Computed values

compound & symmetry & case & functional & remark & result \\
\hline
hexagonal MnNiGa & P63/mmc & (11-20) surface & RPBE & on (11−20), next to Ga, Mn and Ni & E$_a$(N$_2$(g) dissociative adsorption, RPBE) 1.76 eV; RPBE energy of the N$_2$ dissociation transition state relative to the gas-phase molecule and clean surface 1.756 eV \\
HfTi$_4$N$_4$ & I4/m, no. 87 & (001) facet & RPBE & on (001), nearest to Ti & E$_a$(N$_2$(g) dissociative adsorption, RPBE) 0.13 eV \\
Ca$_3$Ag$_2$Al$_7$ & R$\bar{3}$m, no. 166 & (10$\bar{1}$1) facet & RPBE & on (10−11), next to Al and Ca & E$_a$(N$_2$(g) dissociative adsorption, RPBE) 0.74 eV \\